Calculated properties

Compound; System; Theory; Remark; Result
α-cristobalite SiO2(101) with 4.9 single silanols per nm²; reaction O-H* + Al(acac)3 → O-Al(acac)2* + Hacac (first ligand exchange), 1.63 nm² cell; r2SCAN+rVV10; -; outward dipole moment change Δμ per cell after the reaction step, relative to the surface before it, excluding any gas-phase product 0.84 e Å
F/NH-terminated β-Si3N4(0001) (6.0 F/nm², 6.0 NH/nm²); "etch step (*N)2SiF2 + CF4(g) → (*N)SiF3 + *N(CF3) (CF4 breaking the Si-N back bond; once the site has reacted with 1 HF; the site also has a dative bond to *NH2), 1.50 nm² cell"; r2SCAN+rVV10; -; "outward dipole moment of the cell at the TS relative to the unreacted surface 0.48 e Å; out-of-plane dipole change per cell with the reaction products still adsorbed (relative to the surface before reaction, positive outwards) -0.16 e Å"
Ge(110), with one H on each top Ge atom; "etch step (*Ge)(*GeH)Ge(OH)2 + H2O(g) + H2O(g) → (*Ge)Ge(OH)3 + *GeH2 + H2O(g) (H2O breaking the Ge-Ge chain bond, with a second H2O as the proton's relay; once the site has reacted with 1 H2O), 1.36 nm² cell"; r2SCAN+rVV10; the saddle covers only a later part of the step; outward dipole moment of the cell at the TS relative to the unreacted surface 0.17 e Å
H-terminated Si0.5Ge0.5(100)-(2×1) with one H per dimer atom; "etch step (*Ge)(*Si)GeH2 → the surface without it + GeH2(g) (GeH2 leaving; once the site has reacted with 1 H2), at the Ge that starts bonded to H at 1.53, H at 1.54, Si at 2.39 and Ge at 2.43 Å, whose 2.39 Å bond breaks, whose 2.43 Å bond breaks, 1.22 nm² cell"; r2SCAN+rVV10; one random arrangement of the alloy; outward surface dipole change per cell from before to after the step, with any gas-phase product removed -0.05 e Å
Si(100)-(2×1), with one H on each dimer atom; etch step H2O2(g) → H2O (near the surface, with no covalent bond to it) + O (on the site's neighbour Si and the site's own Si), with the surface's Si-Si (the named bond) parted (the first reaction of H2O2 near the Si-Si back bond of (*Si)2(*SiH)Si(OH)), 1.18 nm² cell; r2SCAN+rVV10; -; "outward dipole moment of the cell at the TS relative to the unreacted surface -0.11 e Å; out-of-plane dipole change per cell with the reaction products still adsorbed (relative to the surface before reaction, positive outwards) 0.10 e Å"
clean rutile-type GeO2(110); etch step NF3(g) → F (on 1 Ge) + NF2 (on 1 O) (NF3 breaking its N-F bond), 1.07 nm² cell; r2SCAN+rVV10; sensitive to the slab's thickness; out-of-plane dipole change per cell with the reaction products still adsorbed (relative to the surface before reaction, positive outwards) -0.15 e Å
α-Al2O3(0001) hydroxylated to 15.3 bridging OH/nm²; reaction O-H* + SiH2(NMe2)2 → O-SiH2(NMe2)* + HNMe2 (first ligand exchange), 1.37 nm² cell; r2SCAN+rVV10; -; outward dipole moment change Δμ per cell after the reaction step, relative to the surface before it, excluding any gas-phase product -0.02 e Å
clean rutile-type SnO2(110); etch step Br2(g) → Br (on 1 O) + Br (on 1 Sn) (Br2 breaking its Br-Br bond), 1.29 nm² cell; r2SCAN+rVV10; "may be too low, as electrons may enter the slab's coarsely sampled conduction band; sensitive to the slab's thickness"; outward dipole moment of the cell at the TS relative to the unreacted surface 0.06 e Å
H-terminated 4H-SiC(0001) (one H per surface Si atom); etch step (*C)3SiH + Cl(g) → (*C)3Si• + HCl(g) (Cl• taking H), 0.98 nm² cell; r2SCAN+rVV10; on the hexagonally stacked one of this polytype's two terraces; outward surface dipole change per cell from before to after the step, with any gas-phase product removed 0.00 e Å